First-principles data

HSE06 on r²SCAN geometries run on amorphous InGaZnO4, Ga atom (bonded to 5 O; 3.77 Å from the defect) at an O vacancy holding one H (charge +1; as H on metal; the missing O was bonded to 1 In and 3 Zn; nearest metals Zn at 1.9 Å, Zn at 2.0 Å, In at 2.0 Å, Zn at 2.8 Å and Zn at 3.3 Å) (remark: such values missed their lab check; a learned potential made the glass; includes a lasting rearrangement of the glass) finished: ⁷¹Ga NMR quadrupolar coupling parameter C_Q = -3.5 MHz
DFT (r2SCAN) run on Ga₂O₃ in the amorphous phase, Ga atom (bonded to 5 O at 1.92 to 1.99 Å), defect-free, melt-quenched sample 3 (remark: such values missed their lab check; a learned potential made the glass) finished: ⁷¹Ga NMR quadrupolar coupling parameter C_Q = 20.9 MHz, electric field gradient asymmetry parameter = 0.32